DFT results

| compound | space group | method | remark | energy of mixing ΔE_mix (reference states: AgAuAl2 and PtAuAl2, both in space group P-1) [meV per atom] |
|---|---|---|---|---|
| Ag3PtAu4Al8 | P1 | PET-OMat-S (machine-learned potential) | doubtful: the cell and its end members may not have kept one structure | -1.804 |